DFT results

[PBEsol] cubic Co4InS8 [F-43m]: bulk modulus B = 81 GPa
[EAM (force field)] tetragonal FePtCu2 [I-4m2]: bulk modulus B = 155 GPa
[PET-OMat-S (machine-learned potential)] trigonal MgZrSb2 [P-3m1]: bulk modulus B = 60 GPa
[SevenNet-0 (machine-learned potential)] orthorhombic TiPt5Au3 [Imm2]: bulk modulus B = 207 GPa
[PBEsol] tetragonal La2PoTe [P4/mmm]: bulk modulus B = 58 GPa
[PBEsol] tetragonal Ti4NbGe3 [I4/mcm]: bulk modulus B = 151 GPa
[SevenNet-l3i5+D3(BJ) (machine-learned potential)] triclinic Ba2Ag4Sn2SeS5Te2 [P1]: bulk modulus B = 29 GPa
[PBEsol] monoclinic La3Pt2Si4 [C2/m]: bulk modulus B = 104 GPa
[EAM (force field)] B2 MoW: bulk modulus B = 295 GPa
[PBEsol] hexagonal Nb6CuP2 [P-62m]: bulk modulus B = 208 GPa
[SevenNet-0 (machine-learned potential)] rhombohedral InCrO3 [R-3]: bulk modulus B = 180 GPa
[r2SCAN] tetragonal Co3Cu4Al7 [P4/mmm]: bulk modulus B = 154 GPa
[PBEsol] rhombohedral In7As3Sb4 [R3m]: bulk modulus B = 47 GPa
[HSE06] TaNbCr2Mo8 [C2/m]: bulk modulus B = 265 GPa
[PBEsol] monoclinic La3YNi4O10 [Pm]: bulk modulus B = 146 GPa
[PET-MAD-S 1.6 (machine-learned potential)] tetragonal Sr4LiAg3Te4F4 [I-42m]: bulk modulus B = 49 GPa